DFT results

PBEsol predicts that BaLaPt in P4/nmm (in the unit cell of BaCaPt) has a mean nearest-neighbour distance of 3.027 Å and an average distance from the La site to its 4 nearest neighbors of 2.937 Å. r2SCAN predicts that Ca2SrCuO4 in Cmmm (on the lattice of Ca2CdCuO4) has a mean nearest-neighbour distance of 2.080 Å and an average distance from the Sr site to its 4 nearest neighbors of 2.155 Å. r2SCAN gives BeMn3Te4 in P-4m2 (+2.25% uniaxial strain along [110], other dimensions held) a mean nearest-neighbour distance of 2.664 Å, a distance from manganese to the closest atom in its first coordination shell of 2.731 Å and a maximum distance from Mn to its first-shell neighbors of 2.747 Å. r2SCAN gives La$_4$O$_3$ in I4/mmm (biaxially strained by +1% in the (001) plane, cell otherwise fixed) a mean nearest-neighbour distance of 2.572 Å, a distance from lanthanum to the closest atom in its first coordination shell of 2.546 Å and a maximum distance from La to its first-shell neighbors of 2.639 Å.